Computed values

## HfV3O9 (Cc)
r2SCAN+U results
B_0: 37 GPa